Simulation summary

[DFT (r2SCAN)] amorphous Ga-Zn mixed oxide with a molar Ga-to-Zn ratio of 1:2, Zn atom (bonded to 5 O; to 4 O without the defect; 3.69 Å from the defect) at an O vacancy (charge 0; the missing O was bonded to 3 Ga; nearest metals Ga at 1.4 Å, Ga at 1.7 Å, Ga at 2.4 Å, Zn at 3.4 Å and Zn at 3.7 Å) (remark: not checked against measurements; a learned potential made the glass; includes a lasting rearrangement of the glass; with the core hole its sign may differ): initial-state ΔBE(Zn 1s) vs. the Zn mean in the defect-free film = -0.17 eV, Zn 1s BE shift (initial state only, same atom, defective minus pristine) = -0.26 eV
[DFT (r2SCAN)] amorphous In-Zn mixed oxide with a molar In-to-Zn ratio of 1:5, Zn atom (bonded to 4 O; 3.60 Å from the defect) at an O vacancy (charge 0; the missing O was bonded to 1 In and 3 Zn; nearest metals Zn at 1.6 Å, Zn at 2.1 Å, Zn at 2.3 Å, In at 2.6 Å and Zn at 3.3 Å) (remark: not checked against measurements; a learned potential made the glass; with the core hole its sign may differ): initial-state ΔBE(Zn 1s) vs. the Zn mean in the defect-free film = -0.01 eV, Zn 1s BE shift (initial state only, same atom, defective minus pristine) = 0.12 eV
[DFT (r2SCAN)] amorphous InGaZnO4 quenched at 270 K/ps, Zn atom (bonded to 4 O; 3.98 Å from the defect) at interstitial H (charge +1; as a hydroxyl; nearest metals Zn at 2.6 Å, In at 2.6 Å, In at 2.7 Å, Zn at 2.9 Å and Ga at 3.2 Å) (remark: not checked against measurements; a learned potential made the glass; includes a lasting rearrangement of the glass; without the cell's charged background, about 0.2 eV higher per unit of positive charge; with the core hole its sign may differ): initial-state ΔBE(Zn 1s) vs. the Zn mean in the defect-free film = 0.00 eV, Zn 1s BE shift (initial state only, same atom, defective minus pristine) = -0.03 eV
[DFT (r2SCAN)] amorphous Ga-Zn mixed oxide with a molar Ga-to-Zn ratio of 1:5, Zn atom (bonded to 4 O; to 3 O without the defect; 3.46 Å from the defect) at an O vacancy holding one H (charge +1; as H on metal; the missing O was bonded to 2 Ga and 1 Zn; nearest metals Ga at 1.9 Å, Ga at 2.0 Å, Zn at 2.6 Å, Zn at 3.0 Å and Zn at 3.4 Å) (remark: not checked against measurements; a learned potential made the glass; without the cell's charged background, about 0.2 eV higher per unit of positive charge; with the core hole its sign may differ): initial-state ΔBE(Zn 1s) vs. the Zn mean in the defect-free film = 0.63 eV, Zn 1s BE shift (initial state only, same atom, defective minus pristine) = -0.05 eV
[DFT (r2SCAN)] amorphous Ga-Zn mixed oxide with a molar Ga-to-Zn ratio of 1:1, Zn atom (bonded to 4 O; 2.87 Å from the defect) at interstitial H (charge -1; as H on metal; nearest metals Ga at 1.5 Å, Zn at 2.1 Å, Ga at 2.7 Å, Zn at 2.9 Å and Ga at 3.1 Å) (remark: not checked against measurements; a learned potential made the glass; usually not the lowest form at this charge; includes a lasting rearrangement of the glass; without the cell's charged background, about 0.2 eV higher per unit of positive charge; with the core hole its sign may differ): initial-state ΔBE(Zn 1s) vs. the Zn mean in the defect-free film = 0.05 eV, Zn 1s BE shift (initial state only, same atom, defective minus pristine) = 0.34 eV
[DFT (r2SCAN)] amorphous In-Ga-Zn oxide (In:Ga:Zn = 1:3:6), Zn atom (bonded to 4 O; 2.82 Å from the defect) at an O vacancy (charge +2; the missing O was bonded to 4 Zn; nearest metals Zn at 2.4 Å, Zn at 2.8 Å, Zn at 3.0 Å, Zn at 3.1 Å and Ga at 3.6 Å) (remark: not checked against measurements; a learned potential made the glass; includes a lasting rearrangement of the glass; without the cell's charged background, about 0.2 eV higher per unit of positive charge; with the core hole its sign may differ): initial-state ΔBE(Zn 1s) vs. the Zn mean in the defect-free film = 0.58 eV, Zn 1s BE shift (initial state only, same atom, defective minus pristine) = 0.33 eV
[DFT (r2SCAN)] amorphous In-Zn mixed oxide with a molar In-to-Zn ratio of 1:2, Zn atom (bonded to 4 O; 3.14 Å from the defect) at an O vacancy holding one H (charge +1; as H on metal; the missing O was bonded to 4 Zn; nearest metals Zn at 1.9 Å, Zn at 1.9 Å, Zn at 2.4 Å, Zn at 3.1 Å and Zn at 3.2 Å) (remark: not checked against measurements; a learned potential made the glass; without the cell's charged background, about 0.2 eV higher per unit of positive charge; with the core hole its sign may differ): initial-state ΔBE(Zn 1s) vs. the Zn mean in the defect-free film = 0.26 eV, Zn 1s BE shift (initial state only, same atom, defective minus pristine) = 0.19 eV
[DFT (r2SCAN)] amorphous In-Zn mixed oxide with a molar In-to-Zn ratio of 1:1, Zn atom (bonded to 4 O; 2.99 Å from the defect) at an O vacancy (charge 0; the missing O was bonded to 2 In and 2 Zn; nearest metals In at 1.4 Å, Zn at 1.7 Å, In at 2.6 Å, Zn at 2.7 Å and Zn at 3.0 Å) (remark: not checked against measurements; a learned potential made the glass; it may ionize in a larger cell; with the core hole its sign may differ): initial-state ΔBE(Zn 1s) vs. the Zn mean in the defect-free film = -0.25 eV, Zn 1s BE shift (initial state only, same atom, defective minus pristine) = 0.17 eV
[DFT (r2SCAN)] amorphous 5:1:3 indium-gallium-zinc oxide, Zn atom (bonded to 5 O; 3.98 Å from the defect) at an O vacancy (charge +2; the missing O was bonded to 2 In and 2 Zn; nearest metals In at 2.1 Å, Zn at 2.2 Å, In at 2.6 Å, Zn at 2.8 Å and In at 3.4 Å) (remark: not checked against measurements; a learned potential made the glass; without the cell's charged background, about 0.2 eV higher per unit of positive charge; with the core hole its sign may differ): initial-state ΔBE(Zn 1s) vs. the Zn mean in the defect-free film = -0.07 eV, Zn 1s BE shift (initial state only, same atom, defective minus pristine) = 0.08 eV
[DFT (r2SCAN)] amorphous Ga-Zn mixed oxide with a molar Ga-to-Zn ratio of 2:1, Zn atom (bonded to 4 O; 2.47 Å from the defect) at interstitial H (charge +1; as a hydroxyl; nearest metals Ga at 2.3 Å, Zn at 2.5 Å, Zn at 2.5 Å, Ga at 2.9 Å and Ga at 3.1 Å) (remark: not checked against measurements; a learned potential made the glass; without the cell's charged background, about 0.2 eV higher per unit of positive charge; with the core hole its sign may differ): initial-state ΔBE(Zn 1s) vs. the Zn mean in the defect-free film = 0.42 eV, Zn 1s BE shift (initial state only, same atom, defective minus pristine) = 0.45 eV
[DFT (r2SCAN)] amorphous 2:1:3 indium-gallium-zinc oxide, Zn atom (bonded to 4 O; to 5 O without the defect; 2.18 Å from the defect) at an O vacancy with two H 3.6 and 3.9 Å away (charge +2; as one H on metal and a hydroxyl; the missing O was bonded to 1 In and 3 Zn; the metals nearest to the vacant site are Zn at 1.7 Å, Zn at 2.2 Å, Zn at 2.2 Å, In at 2.5 Å and Zn at 3.0 Å) (remark: not checked against measurements; a learned potential made the glass; without the cell's charged background, about 0.2 eV higher per unit of positive charge; with the core hole its sign may differ): initial-state ΔBE(Zn 1s) vs. the Zn mean in the defect-free film = 0.63 eV, Zn 1s BE shift (initial state only, same atom, defective minus pristine) = 0.55 eV
[DFT (r2SCAN)] amorphous 1:1:2 indium-gallium-zinc oxide, Zn atom (bonded to 5 O; 3.00 Å from the defect) at interstitial H (charge -1; as H on metal; nearest metals Zn at 1.7 Å, Zn at 1.8 Å, Zn at 2.8 Å, Zn at 3.0 Å and In at 3.0 Å) (remark: not checked against measurements; a learned potential made the glass; usually not the lowest form at this charge; without the cell's charged background, about 0.2 eV higher per unit of positive charge; with the core hole its sign may differ): initial-state ΔBE(Zn 1s) vs. the Zn mean in the defect-free film = -0.09 eV, Zn 1s BE shift (initial state only, same atom, defective minus pristine) = -0.01 eV
[DFT (r2SCAN)] amorphous 1:1:4 indium-gallium-zinc oxide, Zn atom (with a share of the trapped electrons; neighbours O at 1.96 and 1.97 Å; nearest metal Zn at 2.42 Å; 1.66 Å from the defect) at an O vacancy with one H 4.2 Å away (charge -1; as H on metal; the missing O was bonded to 4 Zn; the metals nearest to the vacant site are Zn at 1.5 Å, Zn at 1.7 Å, In at 2.1 Å, Zn at 2.7 Å and Zn at 3.3 Å) (remark: not checked against measurements; a learned potential made the glass; it may ionize in a larger cell; metals trap two of the electrons, and in HSE06 such forms are almost never as stable as charge +1; without the cell's charged background, about 0.2 eV higher per unit of positive charge; with the core hole its sign may differ): initial-state ΔBE(Zn 1s) vs. the Zn mean in the defect-free film = 0.56 eV, Zn 1s BE shift (initial state only, same atom, defective minus pristine) = 0.57 eV
[DFT (r2SCAN)] amorphous 1:2:1 indium-gallium-zinc oxide, Zn atom (bonded to 4 O; 3.59 Å from the defect) at an O vacancy (charge +2; the missing O was bonded to 2 Ga and 1 Zn; nearest metals Ga at 2.5 Å, Zn at 2.7 Å, Ga at 2.7 Å, Ga at 2.9 Å and Ga at 3.1 Å) (remark: not checked against measurements; a learned potential made the glass; without the cell's charged background, about 0.2 eV higher per unit of positive charge; with the core hole its sign may differ): initial-state ΔBE(Zn 1s) vs. the Zn mean in the defect-free film = 0.04 eV, Zn 1s BE shift (initial state only, same atom, defective minus pristine) = 0.08 eV
[DFT (r2SCAN)] amorphous In-Zn mixed oxide with a molar In-to-Zn ratio of 1:3, Zn atom (neighbours O at 1.86, 1.89 and 1.94 Å; nearest metal Zn at 3.04 Å; 2.13 Å from the defect) at an O vacancy (charge +2; the missing O was bonded to 1 In and 3 Zn; nearest metals Zn at 2.1 Å, Zn at 2.1 Å, In at 2.5 Å, Zn at 2.8 Å and In at 3.3 Å) (remark: not checked against measurements; a learned potential made the glass; without the cell's charged background, about 0.2 eV higher per unit of positive charge; with the core hole its sign may differ): initial-state ΔBE(Zn 1s) vs. the Zn mean in the defect-free film = 1.12 eV, Zn 1s BE shift (initial state only, same atom, defective minus pristine) = 0.87 eV
[DFT (r2SCAN)] amorphous In-Ga-Zn oxide (In:Ga:Zn = 3:2:1), Zn atom (neighbours O at 1.97, 1.99 and 2.00 Å; H at 1.71 Å; nearest metal Ga at 3.06 Å; 1.71 Å from the defect) at interstitial H (charge -1; as H on metal; nearest metals Zn at 1.7 Å, In at 1.8 Å, In at 2.6 Å, In at 3.3 Å and Ga at 3.7 Å) (remark: not checked against measurements; a learned potential made the glass; usually not the lowest form at this charge; without the cell's charged background, about 0.2 eV higher per unit of positive charge; with the core hole its sign may differ): initial-state ΔBE(Zn 1s) vs. the Zn mean in the defect-free film = 0.58 eV, Zn 1s BE shift (initial state only, same atom, defective minus pristine) = 0.56 eV